Simulation summary

[DFT (PBEsol)] NaInO2 (space group R-3m): lowest zone-centre optic mode frequency (negative when imaginary) = 145.6 cm-1, one-third of the trace of the high-frequency dielectric tensor = 3.960, orientationally averaged refractive index in the long-wavelength limit = 1.990, birefringence (ne − no) = -0.242
[rVV10] PTe (space group I4/mmm): lowest zone-centre optic mode frequency (negative when imaginary) = -30.26 cm-1
[DFT (PBEsol)] MgS₃Te₃Zn₅ (space group P3m1): lowest zone-centre optic mode frequency (negative when imaginary) = 27.16 cm-1, average lattice thermal conductivity at 300 K = 5.386 W m⁻¹ K⁻¹, lattice contribution to the thermal conductivity normal to the c axis at 300 K = 6.277 W m⁻¹ K⁻¹, direction-averaged lattice contribution to the thermal conductivity at 300 K with every element isotopically pure = 5.559 W m⁻¹ K⁻¹
[DFT (PBEsol)] AgCd2GaTe4 (space group I-42m), +1% biaxial strain in the (001) plane, other dimensions held: lowest zone-centre optic mode frequency (negative when imaginary) = 34.49 cm-1